First-principles data

compound & space group & method & colour CIELAB (L*) & colour CIELAB (a*) & colour CIELAB (b*) & colour CIELAB (C*) \\
\hline
HPtZr & P4/nmm & DFT (r2SCAN) & 73 & 0.00 & -3 & 3 \\
AlSc$_5$ & P4/mmm & DFT (r2SCAN) & 75 & 2 & 0.00 & 2 \\